crystal  space group  system  theory  remark  result
HfO2:Ca (Pca2₁, 3.12% cation-site substitution, 1.56% of O sites vacant for charge balance)  -  in-plane cell vectors of the polar phase's (111) plane scaled by +3% biaxial strain, own orientation of lowest energy, one special quasi-random Hf31CaO63 cell  r²SCAN  not checked against measurements  film energy relative to the polar orthorhombic phase (Pca2_1) film 0.0 meV per formula unit
gaseous WSCl2  -  name: dichlorosulfidotungsten  ωB97M-V//ωB97X-D3(BJ)  a ground state's spin is unsure  W 5d contribution to the orbital from which the electron is removed in vertical ionisation 73 %; Cl 3p contribution to the orbital from which the electron is removed in vertical ionisation 25 %; rms radius of the orbital vacated by ionization without geometry relaxation 1.6 Å
rutile cell of 8 TiO2 formula units with substitution of 1 Al for Ti and 1 F for O  -  film orientation: (110), biaxial strain: -2%, space group: Cm, configuration: lowest in energy found  r²SCAN+rVV10  not checked against measurements  average bond length at the Al sites 1.878 Å; minimum Al bond distance d_min 1.867 Å; effective coordination number (ECoN) of Al 6; greatest distance of any Al atom from its ideal site 0.01 Å; average bond length at the Ti sites 1.915 Å; minimum Ti bond distance d_min 1.790 Å
N on O's site in amorphous In-Zn oxide (In:Zn = 2:1)  -  charge -1, as a nitride ion, with N bonded to In at 2.08 Å, In at 2.11 Å, In at 2.16 Å, In at 2.24 Å  r²SCAN  a learned potential made the glass  highest harmonic vibrational frequency of the defect atoms (host fixed) 682 1/cm; QTAIM charge of that N atom -1.52 e
zinc- and titanium-codoped wurtzite Al0.67Sc0.33N, with 8.33% and 8.33% of cation sites occupied, respectively  -  0 GPa, Al24Sc16Ti4Zn4N48 quasirandom supercell, single configuration, one polar domain  r²SCAN  the same calculation in r2SCAN+rVV10 missed its lab check; uncertain, as one strain is very soft  piezoelectric tensor component d31 -12.0 pm/V; piezoelectric tensor component d15 -2.0 pm/V
zinc-blende SiGe  F-43m  vacancy of Ge next to a vacancy of Si, an ordered alloy, charge +1, spin 1/2, about Cs symmetry, nucleus: Si with 4 Ge at 2.40 Å, 11.74 Å from the atom with the most spin  r²SCAN on HSE06 geometries  rough, as it's sensitive to the k-mesh; the isotropic part lacks core polarization  ²⁹Si isotropic hf coupling (A_xx + A_yy + A_zz)/3 -12.4 MHz; ²⁹Si anisotropic HFCC A_aniso (A∥ = A_iso + 2A_aniso) -1.12 MHz
amorphous multicomponent oxide with In, Ga and Zn cations in a mole ratio of 1:1:2  -  O atom (bonded to 1 In, 1 Ga and 1 Zn; 3.91 Å from the defect) at interstitial H (charge -1; as a hydroxyl; nearest metals Zn at 2.4 Å, Zn at 2.5 Å, Zn at 2.6 Å, In at 2.8 Å and Zn at 3.1 Å)  LAK on r²SCAN geometries  such values missed their lab check; a learned potential made the glass; it may ionize in a larger cell; metals trap two of the electrons, and in HSE06 such forms are almost never as stable as charge +1  ¹⁷O QCC (C_Q) 5.17 MHz
bare Cu(111) slab  -  reaction SiH2(NEt2)2 → C8H21N2Si* + H* (by C-H scission; SiH2(NEt2)2 = bis(diethylamino)silane), 1.48 nm² supercell  optB88-vdW//r²SCAN+rVV10  not checked against measurements  ΔE_rxn (separated reactants → adsorbed products) -0.37 eV
adsorbed Rh 2-mer on clean rutile-type TiO2(110)  -  minimum-energy configuration found, non-reacted with the surface  GGA-PBEsol  the same calculation in r2SCAN+rVV10 missed its lab check; depends on the slab's thickness  −E_form per atom of the adsorbed cluster, relative to isolated adatoms (positive = stable) 0.82 eV; binding energy of one atom to the rest of the adsorbed cluster, relative to an isolated adatom (positive if bound) 1.65 eV; per-atom energy with the bulk metal as zero 2.65 eV; binding energy per atom relative to free atoms (positive = bound) 4.02 eV
gas-phase reaction AlMe2(OiPr) + HF → AlMeF(OiPr) + CH4  -  -  PBE0-D3(BJ)  -  imaginary frequency of the transition state (absolute value) 392 1/cm; TS F-H bond distance (cleaving bond) 1.030 Å; TS Al-C bond distance (cleaving bond) 2.058 Å; C-H distance of the forming bond at the TS 1.634 Å; Al-F distance of the forming bond at the TS 1.985 Å
amorphous HfO2 (6.7 F nm⁻²)  -  etch step *HfF5 + HCl(g) → *HfF5-Cl + H (on 1 O) (HCl splitting its H-Cl bond), at a site where one Hf atom starts bonded to F at 1.89, F at 2.06, F at 2.09, F at 2.15, F at 2.16, O at 1.96 Å, 1.19 nm² cell  transition-state theory on RPBE//r²SCAN+rVV10  not checked against measurements; one patch of a glass that a learned potential made; one site of one small amorphous model; the surface is metastable, as it has a lower form  base-10 logarithm of the forward rate per unoccupied site in s⁻¹, from the gas at 1 Torr, 25 °C -5.4; base-10 logarithm of the forward rate per unoccupied site in s⁻¹, from the gas at 1 Torr, 250 °C -2.2; base-10 logarithm of the forward rate per unoccupied site in s⁻¹, from the gas at 1 Torr, 600 °C -0.3
(2,4-dimethylpentadienyl)(ethylcyclopentadienyl)ruthenium adsorbed on bare Co(0001)  -  coverage 0.68 per nm², reacted: split into RuC14H19 (on Co) and H (on Co), 1 Ru-C and 1 C-H bonds opened  vdW-DF2  the same calculation in r2SCAN+rVV10 missed its lab check; other products may be lower  adsorption energy of the reacted state relative to the gas-phase molecule (negative if exothermic) -0.14 eV
a 2-atom Cu cluster on bare NiAl(110)  -  lowest form found, unreacted with the surface  RPBE  the same calculation in r2SCAN+rVV10 missed its lab check  −E_form per atom of the adsorbed cluster, relative to isolated adatoms (positive = stable) 0.05 eV; binding energy of one atom to the rest of the adsorbed cluster, relative to an isolated adatom (positive if bound) 0.11 eV; per-atom energy with the bulk metal as zero 0.40 eV; binding energy per atom relative to free atoms (positive = bound) 2.64 eV
amorphous InGaZnO4 with a low mass density of 5.24 g cm⁻³  -  O atom (neighbours Ga at 1.81 Å (which has 4 O), Zn at 1.89 Å (3 O), In at 2.08 Å (5 O)), sample 4, generated by quenching, no defect introduced  LAK ΔSCF on r²SCAN geometries  not checked against measurements; a learned potential made the glass  O 1s XPS binding energy shift vs. the mean over O atoms in the defect-free film 0.64 eV
bare Ru(0001) slab  -  reaction toluidine → C7H8N* + H* (by N-H scission; toluidine = p-toluidine), 1.01 nm² slab cell, gas phase at 10 Pa  transition-state theory on rev-vdW-DF2//r²SCAN+rVV10  this method missed its lab check on sticking probabilities; with estimated vibrations  log10(k/s⁻¹) from the adsorbed state at 250 °C 6.2
wurtzite Al0.67Sc0.33N alloyed with Ga at 8.33% of the cation sites  -  (0001) epitaxial film, +1% biaxial strain, alloy modeled by one Al28Sc16Ga4N48 SQS  HSE06 on r²SCAN+rVV10 geometries  this method missed its lab check  theoretical E_g (counting any defect levels) 4.32 eV
the aqueous equilibrium [SbF(OH)5]⁻ + HF ⇌ [SbF2(OH)4]⁻ + H2O  -  -  PBE0-D3(BJ)/SMD//B3LYP-D4 with no outer waters  not checked against measurements, and ωB97M-V/SMD's mean absolute error on binding constants is 8.1 log units  log_10 K (25 °C) 7.4
beta-Si3N4  P6_3/m  Sb-on-N substitution (Sb(N)), N sublattice position coordinated by 3 Si atoms, mean separation 1.74 Å, total spin magnetization 1 μB (charge state -3), 0 μB (charge state -4)  HISS + one-dimensional multiphonon theory with HSE06 coupling  it has rearranged away from the named sites; one charge is never the lowest (negative U); an unsure charge correction; the repulsion is overstated; such values missed their lab check badly, and real capture can be far faster  direct MPE electron capture cross section at room temperature (initial charge -3) 1.9e-21 cm²
gaseous LaCp⁺  -  doublet, cation of: (cyclopentadienyl)lanthanum  ωB97X-D3(BJ)  -  shortest La–C bond length (central atom to ligand) 2.619 Å; longest centre–ligand distance r_max(La–C) 2.688 Å
ZrO2 (monoclinic, P21/c)  -  unstrained  HSE06  not checked against measurements  mean electronic dielectric constant 4.52
bare Mo(110) slab  -  reaction Ru(tmm)(CO)3 → C7H5O3Ru* + H* (by C-H scission; Ru(tmm)(CO)3 = tricarbonyl(trimethylenemethane)ruthenium), 1.12 nm² supercell  optB88-vdW//r²SCAN+rVV10  r2SCAN+rVV10 missed its lab check on barriers  transition-state energy relative to the separated reactants -4.29 eV
gas-phase dissociative electron attachment e⁻ + FeCp(CO)2 → Fe(CO)2⁻ + Cp  -  -  ωB97M-V//ωB97X-D3(BJ)  not checked against measurements; the double hybrid and the other functionals disagree; a ground state's spin is unsure; spin-contaminated  reaction threshold energy from thermochemistry at 0 K 2.96 eV
*CHNH2 → *NH2 + *CH on the Si-terminated (111) facet of NiSi2  -  -  r²SCAN+rVV10//rev-vdW-DF2  the same calculation in rev-vdW-DF2 missed its lab check  activation energy from the adsorbed reactant 1.19 eV
the gas-phase dissociation BMe2(OH) → BMe2 + OH  -  -  r²SCAN-D4//ωB97X-D3(BJ)  not checked against measurements  BDE at 0 K 6.11 eV